Pd3Ni (P4/mmm), neutral Ni(Pd) (next to 4 Ni and 8 Pd), periodic cell with 32 atoms by PBEsol => density of states within about 0.4 eV of the Fermi level 1.461 states/eV per atom, spin polarisation near the Fermi level -40.74 %, net spin moment of the cell 14.23 μB, largest spin moment on one atom 0.908 μB
Zr4NiBi2 (I4/mcm) by LDA (remark: doubtful: it includes the strain energy of another functional's geometry) => formation energy -0.42 eV/atom
Sc2ZnO4 (R3m), F substituting for O (site 2 of 4), 1 in 16 by r2SCAN+rVV10 => substitution energy 1.70 eV
Li6CuB4O10 (P1) by BEEF-vdW => largest spin moment on one atom 0.591 μB